OH/NH-covered β-Si3N4(0001), with 6.0 OH nm⁻² and 6.0 NH nm⁻², reaction O-H* + Ru(tmm)(CO)3 → O-Ru(CO)3(tmm·H)* (Ru(tmm)(CO)3 = tricarbonyl(trimethylenemethane)ruthenium) at a full inhibitor layer of bis(dimethylamino)dimethylsilane (bound by SiMe2(NMe2)2 + H* → SiC4H12N* + C2H7N; 2.0 per nm²), less one molecule per cell,, 1.50 nm² cell
functional: ωB97M-V//r2SCAN+rVV10
remark: not checked against measurements; the slab has a lower form
transition-state energy relative to the separated reactants: 0.73 eV
activation energy from the adsorbed state: 1.50 eV
increase in TS energy caused by the inhibitor, relative to the uninhibited surface, each at its best site: -0.10 eV
ΔEr for forming the adsorbed products from the non-interacting reactants: -0.60 eV

amorphous SiO2 with 4.1×10¹⁴ OH/cm², reaction [C4H10O2Si]H* + Ru(EtCp)2 → [C4H10O2Si]Ru(EtCp)* + EtCpH (Ru(EtCp)2 = bis(ethylcyclopentadienyl)ruthenium) at a full inhibitor layer of butyltrihydroxysilane (bound by Si(nBu)(OH)3 + H* → SiC4H11O2* + H2O; 2.8 per nm²), less one molecule per cell,, 1.45 nm² cell
functional: r2SCAN+rVV10
remark: not checked against measurements; an unconfirmed saddle; one patch of a glass that a learned potential made; the slab has a lower form
transition-state energy relative to the separated reactants: 1.04 eV
activation energy from the adsorbed state: 2.08 eV

amorphous Al2O3 with 7.2 OH per nm², reaction pyrrole → NC4H4* + H* (by N-H scission), 1.11 nm² cell
functional: rev-vdW-DF2//r2SCAN+rVV10
remark: r2SCAN+rVV10 missed its lab check on barriers; one patch of a glass that a learned potential made; the slab has a lower form
transition-state energy relative to the separated reactants: 0.52 eV

bare Ru(0001), reaction [C4H7O]* + Hf(NEtMe)4 → NEtMe* + [C4H7O]Hf(NEtMe)3* (Hf(NEtMe)4 = tetrakis(ethylmethylamido)hafnium) at a full inhibitor layer of butanal (bound by butanal → C4H7O* + ½ H2; 3.8 per nm²), 1.57 nm² cell
functional: r2SCAN+rVV10
remark: not checked against measurements; from a constrained structure, not a true saddle
transition-state energy relative to the separated reactants: 1.15 eV
activation energy from the adsorbed state: 2.00 eV

W(110) (clean surface), reaction Mo(CO)6 → Mo(CO)6* (between the inhibitors) at a full inhibitor layer of isopropanol (bound by iPrOH → C3H7O* + ½ H2; 4.0 per nm²), 1.48 nm² cell
functional: optB88-vdW//r2SCAN+rVV10
remark: not checked against measurements; the inhibitors move aside, over an unknown barrier; the top may be a constrained point on the way into the layer
transition-state energy relative to the separated reactants: 0.93 eV
activation energy from the adsorbed state: 1.52 eV